Computed values

We ran r2SCAN with HSE06 band edges on the F_Te defect in Ag2La2O2TeSe (P4mm) (in the growth limit that most favours this defect) (remark: further charges may be stable) and found that its formation energy with the Fermi level at midgap is 1.67 eV. When the Na_i defect in ErNaS2 (R-3m) (in the growth limit that most favours this defect) is calculated with r2SCAN with HSE06 band edges, the formation energy with the Fermi level at midgap is 0.11 eV. We ran r2SCAN with HSE06 band edges on the Li_Cd defect in CdMg4S5 (I-4m2) (in the growth limit that most favours this defect) and found that its formation energy with the Fermi level at midgap is 0.27 eV. When the S_Cl defect in KZn2BO3Cl2 (R32) (in the growth limit that most favours this defect) is calculated with r2SCAN with HSE06 band edges (remark: further charges may be stable), the formation energy with the Fermi level at midgap is 2.05 eV. We ran r2SCAN with HSE06 band edges on the Ge_Al defect in kyanite-type Al2GeO5 (Wyckoff position 2i (0.04, 0.32, 0.3), at the chemical potential limit that most favours the defect) and found that its formation energy with the Fermi level at midgap is 0.16 eV. We ran r2SCAN with HSE06 band edges on C on P's site in Ag3Sn2Ge3P6 (I-43m) (in the growth that favours it most) and found that its formation energy with the Fermi level at midgap is 2.01 eV. We ran r2SCAN with HSE06 band edges on the Li_Sr defect in Sr7GeN6 (Pbcn) (8d (0.04, 0.24, 0.52), μi fixed by the compound's decomposition products) (remark: further charges may be stable) and found that its formation energy with the Fermi level at midgap is 1.36 eV. We ran r2SCAN with HSE06 band edges on Zn vacancy in Zn5SeS4 (I-4m2) (site 4e at 0 0 0.2, in the growth that favours it most) (remark: further charges may be stable) and found that its formation energy with the Fermi level at midgap is 1.13 eV.